DFT results

Q: What does r²SCAN give for Ba2CuTeO6 [C2/m]?
A: The hole mass (along a) is 2.0 m_e, the hole mass (along b) is 4.9 m_e and the hole mass (normal to the ab plane) is 31 m_e.

Task: estimate the r2SCAN+rVV10 result for Na₃Bi₂CrSe₆ [C2/m].
Answer: hole mass (at 2° from a) 0.66 m_e, hole mass (along b) 0.98 m_e and hole mass (at 2° from the normal to the ab plane) 2.5 m_e

Task: estimate the r²SCAN result for Sr2AgFe2N3 [C2/c].
Answer: hole mass (at 3° from [10−1]) 0.69 m_e, hole mass (along b) 4.3 m_e and hole mass (at 3° from [101]) 7.9 m_e

Task: estimate the r2SCAN+rVV10 result for RbCl₅ [Cm].
Answer: hole mass (along a) 1.5 m_e, hole mass (along b) 2.4 m_e and hole mass (normal to the ab plane) 11 m_e

Q: What does r²SCAN give for Li₄PmTm₃Se₈ [R3̄m]?
A: The hole mass (in the ab plane) is 1.8 m_e and the hole mass (along c) is 0.36 m_e.

Q: What does r2SCAN+rVV10 give for HgAuSe [C2/m]?
A: The hole mass (along b) is 0.17 m_e, the hole mass (at 2° from a) is 0.35 m_e and the hole mass (at 2° from the normal to the ab plane) is 12 m_e.

Task: estimate the r2SCAN+rVV10 result for Ba₆Nb₅S₁₇ [P1].
Answer: hole mass (at 7° from [111]) 1.0 m_e, hole mass (at 20° from [10−1]) 2.9 m_e and hole mass (at 11° from [01−1]) 4.3 m_e

Task: estimate the r2SCAN+rVV10 result for C₁₄H₈Cl₄N₂OS [P1̄].
Answer: hole mass (at 21° from the normal to the bc plane) 16 m_e

Task: estimate the r2SCAN+U result for CaZnMn₃Si₅O₁₅ [P1̄].
Answer: hole mass (along a) 1.8 m_e

Q: What does r2SCAN+rVV10 give for KNbOBr₂Cl₂ [C2]?
A: The hole mass (along b) is 0.86 m_e and the hole mass (at 25° from [101]) is 2.0 m_e.

Q: What does r²SCAN give for LiZnF₄ [P2₁/c]?
A: The hole mass (at 6° from [101]) is 2.8 m_e, the hole mass (at 3° from [10−1]) is 3.8 m_e and the hole mass (along b) is 4.9 m_e.

Task: estimate the r²SCAN result for CaBe₂(PO₄)₂ [P2₁/c].
Answer: hole mass (at 16° from [10−1]) 7.4 m_e, hole mass (along b) 13 m_e and hole mass (at 20° from [101]) 17 m_e